DFT results

The complex formed by a F substitutional on N and a Fe substitutional on Ga in wurtzite gallium mononitride [P6$_3$mc] (charge +2, spin 5/2, about Cs symmetry, nucleus: Ga with 4 N at 1.93 to 1.96 Å, 3.2 Å from the atom with the most spin, mean of 2 alike, the lower in isotropic coupling's size of 2 such) was studied in HSE06 (remark: the isotropic part lacks core polarization), where its principal ⁶⁹Ga hyperfine value (smallest in size) equals 5.20 MHz, its principal ⁶⁹Ga hyperfine value (middle in size) equals 5.85 MHz and its principal ⁶⁹Ga hyperfine value (largest in size) equals 9.53 MHz.